Task: estimate the vdW-DF-cx result for a (100)-oriented film of ZnLaAs$_2$ (thickness t ≈ 8 Å (ordered-cell indices), Mg substitution at the outermost Zn sites).
Answer: near-Fermi-level density of states (DOS, window half-width ≈ 0.2 eV) 0.503 states/eV per atom

Task: estimate the r²SCAN result for the (010) face of WSi$_2$C$_3$ [No. 44] (4.8 Å thick layer).
Answer: near-Fermi-level density of states (DOS, window half-width ≈ 0.2 eV) 0.124 states/eV per atom